Computed values

hybrid DFT (HSE06) gives a Ni$_3$Al(001) slab in #59 (4.3 Å thick) (remark: doubtful: it includes the strain energy of another functional's geometry) a γ$_{surf}$ of 2.06 J/m2.